Simulation summary

Calculations on TiBeGe (space group P63/mmc) with DFT-r2SCAN yield a formation energy per atom of -0.46 eV per atom.
With DFT-r2SCAN, we obtain for AlGaAgP5 (space group I-4, #82) a calculated band gap of 1.26 eV.
Calculations on NbTaNa2O4 (space group P-6m2, #187) (temperature: 300, mass of: Na, mass: 6.9) with Boltzmann equation in PET-MAD, on a structure that the potential relaxed and DFT didn't, with Na's mass set to 6.9 yield a direction-averaged lattice thermal conductivity κ_lat at 300 K from the phonon BTE with a machine learning potential and one element's atomic mass altered of 33.01 W/mK, a lattice thermal conductivity along the most conductive direction at 300 K from the Boltzmann transport equation (machine-learned potential, atomic mass of one element changed) of 47.13 W/mK, a lattice thermal conductivity along the least conductive direction at 300 K (BTE, machine-learned potential, atomic mass of one element changed) of 4.75 W/mK, a lattice thermal conductivity anisotropy ratio κ_max/κ_min at 300 K (BTE, machine-learned potential, one element's mass changed) of 9.92, an average κL at 300 K without isotope scattering (MLIP, BTE, one element's mass altered) of 33.03 W/mK and an average fractional linewidth Γ/ω at T = 300 K from the ML-potential phonon BTE with a fictitious mass for one atomic species of 0.70 %.
Calculations on Ti6NiSr18Ge2O36 (space group Fmmm, #69) with DFT-r2SCAN yield a rigidity modulus of 82 GPa and a Young's modulus E of 204 GPa.
With DFT-HSE06, we obtain for scheelite NbLuO4 (space group I4_1/a, #88) a calculated direct band gap of 5.44 eV.
Calculations on TaOBr3 (space group P4_2/m, #84) with DD-RSH-CAM with spin-orbit coupling yield a calculated energy by which the lowest direct gap exceeds the band gap with the DD-RSH-CAM functional of 0.01 eV.
Calculations on OsCo2Ge4 (space group I4_122, #98) with DFT-r2SCAN yield a magnetic moment per atom of 0.00 μB per atom.
With DFT-r2SCAN, we obtain for Zr4Lu2O11 (space group Cm, #8) a calculated band gap of 4.34 eV.
With r²SCAN with the gap of HSE06, with independent particles, we obtain for Ir4VNbSc2Sb4 (space group I-4, #82) a film extinction coefficient at 365 nm of 2.27 and a film refractive index at 365 nm of 4.17.
Calculations on ZnGaAlGeN4 (space group Pc) with Boltzmann transport at a constant relaxation time (r²SCAN's bands fitted to HSE06's, with spin-orbit coupling) yield a doping-optimized n-type power factor at 600 K for a 10 fs scattering time of 5.6 μW/(cm K²), a peak thermoelectric power factor (PF) for electrons along the most favorable axis at 600 K with a constant relaxation time of 10 fs of 6.0 μW/(cm K²), a maximum p-type power factor at 600 K (τ = 10 fs) of 38.2 μW/(cm K²), a (S²σ)_max for hole doping along the highest-PF axis (CRTA, τ = 10 fs, T = 600 K) of 44.3 μW/(cm K²), a hole conductivity effective mass at p = 10²¹ cm⁻³ and 600 K of 1.91 mₑ and a p-type Seebeck coefficient S (CRTA, p = 10²¹ cm⁻³, T = 600 K) of 161 μV K⁻¹.
Calculations on BaThInP3 (space group Cmcm) with DFT-r2SCAN yield a magnetic moment per atom of 0.00 μB per atom.
With DFT-PBEsol, we obtain for a (12-1)-oriented TiHfZn2N4 surface (space group Pc, #7) (remark: may be polar) a specific surface energy of 1.40 J m⁻².
Calculations on VAlO4 (space group P-1, #2) with DFT-r2SCAN yield a ρ_calc of 3.33 g cm⁻³, a decomposition energy ΔEd (compound minus competing phases) of -34 meV atom⁻¹ and a cohesive energy of 6.13 eV per atom.
With r²SCAN, from the Fermi surface, we obtain for MgAu4Zn3 (space group R-3m) a mean plasma energy ħω_p of 8.47 eV.
Calculations on NiLaO3 (space group R-3c, #167) with DFT-r2SCAN yield a formation energy per atom of -2.50 eV per atom.
Calculations on H-phase AlTi2C (spin-orbit: if heavy) with DFT-r2SCAN yield a 300 K resistivity of 8-nm-wide square nanowires from r2SCAN, corrected for spin-orbit interaction where applicable of 16.8 μΩ-cm.
With perturbation theory (r²SCAN), we obtain for Sc3Au3Sb4 (space group I-43d) (temperature: 300, bands: hse06, carriers: holes, doping: 19) a clamped-ion permittivity ε∞ used for AMSET transport calculations of 28.0.
Calculations on Rh2GaFe2LiO8 (space group P4_32_12, #96) (temperature: 300, grain: 50) with Boltzmann equation in r²SCAN+U yield a mean phonon Γ/ω at 300 K (r2SCAN+U BTE) of 1.10 % and a coherence fraction κC/κL at 300 K (r2SCAN+U, BTE) of 2.21 %.
With r²SCAN+U, we obtain for MnSrO2 (space group R-3m, #166) a formation energy per atom of -2.41 eV per atom.
Calculations on CdBeAs4 (space group F222, #22) with r²SCANh yield a magnetic moment per atom of 0.00 μB per atom.
With Boltzmann equation in PET-MAD, on a structure that the potential relaxed and DFT didn't, we obtain for NiZrGe (space group F-43m, #216) (temperature: 300) a mean phonon thermal conductivity κph at 300 K from the Peierls-Boltzmann equation with a learned interatomic potential of 15.06 W/mK, a lattice thermal conductivity (LTC) along the highest-LTC direction, MLFF-based BTE, 300 K of 15.06 W/mK, a lattice thermal conductivity along the least conductive direction at 300 K (BTE, machine-learned potential) of 15.06 W/mK, a lattice thermal conductivity anisotropy ratio κ_max/κ_min at 300 K (BTE, machine-learned potential) of 1.00, an average isotopically pure lattice thermal conductivity at 300 K (BTE, machine-learning potential) of 16.62 W/mK and a mean ratio of phonon linewidth to phonon frequency at 300 K from the Boltzmann equation with MLIP force constants of 0.84 %.
With HSE06+D3, we obtain for MgLiBN2 (space group I-4m2, #119) a volume of 12.3 Å³/atom.
With derived from AMSET without the carriers' screening of phonons (r²SCAN's bands fitted to HSE06's, with spin-orbit coupling), and from the phonons' Boltzmann equation (r²SCAN), we obtain for Zn7CdSe8 (space group F-43m, #216) a peak n-type ZT at 900 K with the lattice thermal conductivity scaled from 300 K of 0.17.
Calculations on AgTe2 (space group P-3m1, #164) with optB86b-vdW yield a ρ_calc of 7.59 g cm⁻³, a decomposition energy ΔEd (compound minus competing phases) of 24 meV atom⁻¹ and a density of states at the Fermi level of 0.50 per eV per atom.
With Boltzmann equation in r²SCAN+rVV10, we obtain for w-BAs (temperature: 300) a mean phonon thermal conductivity κph at 300 K calculated using r2SCAN with van der Waals corrections of 1064.90 W/mK, a smallest eigenvalue of the κL tensor at 300 K (r2SCAN-BTE) of 872.95 W/mK, a max-to-min anisotropy ratio of the phonon thermal conductivity at 300 K from r²SCAN BTE calculations of 1.33, an average phonon linewidth-to-frequency ratio at 300 K from the Boltzmann transport equation with r2SCAN of 0.03 % and a fractional contribution of intermode tunnelling to κph at T = 300 K from the phonon Boltzmann equation in r2SCAN of 0.00 %. When BAs (zincblende, F-43m) is measured, the thermal conductivity is 1300 W/(m K) (single crystal, 298 K, nearly defect-free).
With DFT-r2SCAN, we obtain for Zn3MgO4 (space group Pmc2_1, #26) a formation energy per atom of -1.94 eV per atom.
With DD-r²SCANH with spin-orbit coupling, we obtain for InCsTe2 (space group C2/c, #15) a smallest vertical gap relative to the band gap Eg, both from DD-r2SCANH of 0.36 eV.
Calculations on Ba2H3I (space group P-3m1, #164) with DFT-r2SCAN yield a volume of 23.8 Å³/atom.
With G₀W₀@HSE06 with spin-orbit coupling, we obtain for PbBi2Te4 (space group R-3m) (start: HSE06) a G₀W₀ margin of the topological class of 0.29 eV and an E_inv (G0W0, negative for inverted bands) of -0.44 eV.
Calculations on CrTmS3 (space group P6_322, #182) with DFT-HSE06 (remark: 4f levels left out) yield a calculated direct band gap of 2.44 eV and a calculated electronic band gap Eg with SOC included of 2.25 eV.
Calculations on VMg4O5 (space group P6_3/mmc, #194) with r²SCAN+U yield a rigidity modulus of 129 GPa and a Young's modulus E of 310 GPa.
Calculations on Sc4SbSeBr4 (space group P2/m, #10) with DFT-r2SCAN yield an Ep,mid/Ep,max of the three principal plasma energies of 0.83, a fraction of incident solar radiation absorbed by a flat surface of 65 %, a luminous transmittance in daylight (200 nm film) of 9 %, a localised surface plasmon Q factor (−ε1/ε2) for 555 nm light of 0.00, a R at 555 nm of 7 % and a polarization contrast in reflectance at 555 nm of 5 points.